DFT results

Cu2ZnSnTe3Se (10-1) surface [Cm, #8] by r2SCAN+rVV10 -> surface formation energy 0.50 J m-2